Computed values

Within HSE06 on r2SCAN geometries, an O atom (bonded to 2 Ga and 1 Zn; 3.54 Å from the defect) at interstitial H (charge -1; as a hydroxyl; nearest metals Zn at 2.5 Å, In at 2.8 Å, Ga at 2.9 Å, In at 2.9 Å and Ga at 3.5 Å) in amorphous InGaZnO4 of low density (4.75 g/cm³) (remark: such values missed their lab check; a learned potential made the glass; it may ionize in a larger cell; metals trap two of the electrons, and in HSE06 such forms are almost never as stable as charge +1; includes a lasting rearrangement of the glass) is found to have a quadrupole coupling C_Q of ¹⁷O of 6.12 MHz.

Within r2SCAN+rVV10, the reaction B-N + NH3 → B-NH2 + H-N of one molecule with one B-N bond in a-SiBCN containing 8 at.% H (Si<sub>28</sub>B<sub>24</sub>N<sub>54</sub>C<sub>8</sub>H<sub>10</sub> cell) (at one 1.51 Å bond picked for a low product, with the attacked B bonded to 3 N, and the leaving N to 1 B and 2 Si at angles of 96° and 105° to the bond, at the transition state) (remark: the glass is a bond-switching model; other bonds change too; the search may have missed a lower form) is found to have an imaginary wavenumber with the rest of the glass held still of 1332 cm-1, a distance from the attacked B to the leaving N of 2.81 Å, a distance from the attacked B to the molecule's N of 2.15 Å, a distance from the molecule's N to the transferred H of 1.27 Å and a distance from the leaving N to the transferred H of 1.44 Å.

Within r²SCAN, Cu(Mn) Σ11 (113)/[1-10] symmetric tilt grain boundary, fcc Cu host with Mn at the boundary (Cu-site substitution at the site of greatest compression, GB area per solute 0.85 nm²) (remark: this method missed its lab check) is found to have a segregation energy from a substitutional site in bulk Cu (negative if bound) of 0.02 eV.

A C atom (in C4H10N; bonded to 2 H, N and C; one of 2 alike) of reacted SiH3(NEt2) (split into SiH3 (on Si) and C4H10N (on Si)) on adsorbate-free Si(100) with buckled Si-Si dimers in a p(2×2) arrangement (surface concentration Γ = 0.85 nm⁻²) was studied in PBEsol ΔSCF on r2SCAN+rVV10 geometries (remark: its lab check passed, but had no case like this; other products may be lower), where its core-level C 1s binding energy (from the vacuum level of the adsorbate-free surface, calibrated to one measured line) equals 290.50 eV.

a slab model of the monoclinic Hf<sub>0.5</sub>Zr<sub>0.5</sub>O<sub>2</sub> (111) surface (P21/c, free-standing, 2 cation layers) (49 Å² in-plane cell with alternate Hf and Zr layers, 4 O replaced by 4 × 2 F at each of the two surfaces) was studied in HSE06 on r2SCAN+rVV10 geometries (remark: not checked against measurements; it may have no barrier to the lower form; only metastable; the k-mesh can miss a band edge), where its electron affinity (from the bulk band edge, face with the higher vacuum level) equals 5.63 eV and its electron affinity (from the bulk band edge, face with the lower vacuum level) equals 5.60 eV.

Within PBEsol on r2SCAN geometries, a neutral tungsten vacancy in W (Im-3m) (remark: not checked against measurements) is found to have a formation energy of 3.41 eV.

thermal atomic layer deposition of TiSi<sub>2</sub> from TiBr<sub>4</sub> and then Si<sub>2</sub>H<sub>6</sub> on the silicon-terminated C54-TiSi<sub>2</sub>(111) surface (doses: 10 Pa for 2 s then 100 Pa for 10 s, with 5 s purges) was studied in a mean-field microkinetic model on rev-vdW-DF2 (worse than guessing on published processes) (remark: this model missed its lab check; some by-products' volatility is assumed; saturation is unsure, as dense layers rebuild the surface; no growth of TiSi2; that may be false, as this functional puts deposition too far uphill), where its net Si growth per cycle (100 °C) equals 0.00 atoms/nm², its net Ti growth per cycle (100 °C) equals 0.00 atoms/nm², its net Si growth per cycle (200 °C) equals 0.057 atoms/nm², its net Ti growth per cycle (200 °C) equals 0.028 atoms/nm², its net Si growth per cycle (300 °C) equals 0.27 atoms/nm² and its net Ti growth per cycle (300 °C) equals 0.13 atoms/nm².

Within ωB97M-V/SMD//B3LYP-D4, the aqueous InF<sub>2</sub>(H<sub>2</sub>O)-OIn(OH)<sub>2</sub>(H<sub>2</sub>O) + HF + H<sub>3</sub>O⁺ reaction (In–O cleavage, In<sub>2</sub>O<sub>3</sub> cluster model) (pathway with the new ligand coordinating to the metal first, 3 additional explicit waters, preformed etchant complex at 1 mol/L) (remark: this method missed its lab check; in ωB97M-V/SMD it lies below a neighboring minimum, so is no barrier from that side; includes the metal's uptake of water; the metal may hold too few waters; forms with a further bridge, which can be much lower, were left out) is found to have a Gibbs energy of the second transition state relative to the separated reactants (In-O breaks, 25 °C) of -105.3 kJ/mol.

Within r2SCAN+rVV10, the antipolar Pbca phase of Hf<sub>0.5</sub>Zr<sub>0.5</sub>O<sub>2</sub> with 6.25% Ce substitution on the cation sublattice (Hf<sub>15</sub>Zr<sub>15</sub>Ce<sub>2</sub>O<sub>64</sub> SQS supercell, one configuration, matched to the polar phase's (001) plane at -2% biaxial strain, own lowest-energy orientation) (remark: not checked against measurements) is found to have a shortest edge of the pseudocubic cell of 4.965 Å, a middle edge of the pseudocubic cell of 5.165 Å and a longest edge of the pseudocubic cell of 5.266 Å.

a free-standing (0001) film of 4 cation layers cut from wurtzite (P63mc) AlN (2×2 cell, with 1 × (N³⁻ added on the positive face and N³⁻ taken off on the negative face) per 33 Å² cell) was studied in r2SCAN+rVV10 (remark: not checked against measurements), where its polar displacement in the film's middle as a share of the bulk's (along the bulk's direction) equals 97 %, its polar displacement of the cations relative to the anions in the film's middle (in-plane magnitude) equals 0.001 Å and its polar displacement of the cations relative to the anions in the film's middle (toward the positive face) equals 0.570 Å.

Within RPBE ΔSCF on r2SCAN+rVV10 geometries, a C atom (bonded to H, C and S; one of 2 alike) of intact adsorbed thiophene on Mo(110), with half a layer of O in threefold hollows (2×1) (coverage 0.89 per nm²) (remark: not checked against measurements) is found to have a core-level C 1s binding-energy shift (relative to C bonded to H, C and S in gaseous thiophene, after adding the adsorbate-free surface's work function) of -1.29 eV.

Within ωB97M-V//PBE0-D3(BJ), the gas-phase reaction InEt2(hmds) → InEt(hmds) + Et (hmds: bis(trimethylsilyl)amido) (remark: not checked against measurements) is found to have a bond dissociation enthalpy at 298 K of 245.5 kJ/mol, a Gibbs energy of reaction at 298 K and 1 bar of 187 kJ/mol, a Gibbs energy of reaction at 500 K and 1 bar of 145 kJ/mol and a Gibbs energy of reaction at 700 K and 1 bar of 104 kJ/mol.